formula & space group & theory & cell volume per atom [Å³ per atom] \\
\hline
PbGaV4 & #123 & MS-PBEl & 15.2 \\
Hf3ZrAl2 & P-3m1 & LDA & 18.9 \\
PdTi4Hf2Sb & #6 & r2SCAN & 18.1 \\
IrRuO4 & #65 & SevenNet-l3i5 (machine-learned potential) & 11.0 \\
Pt10ZnHgAl4 & Immm & r2SCAN & 15.0 \\
Cr5W & #12 & r2SCAN & 12.2 \\
Rb2GeClBr3 & #71 & r2SCAN & 35.0 \\
Ag2SiTe3 & Cmc21 & PBEsol & 29.4 \\
Bi6SeS5Te3 & #8 & rev-vdW-DF2 & 29.3 \\
Cu4In5Sn3 & I-42m & HSE06 & 21.6 \\
InMgPd6 & #65 & vdW-DF3-opt2 & 15.7 \\
LaGdCd6 & P-6m2 & r2SCAN & 24.8 \\
IrGeP & #31 & PBEsol & 15.7 \\
RuIr3Pt2Ni2Si8 & Cm & PBEsol & 13.1 \\
Mo2Ru5Co & P4/mmm & SevenNet-0 (machine-learned potential) & 14.0 \\
NaK4At5 & #166 & r2SCAN+rVV10 & 44.0 \\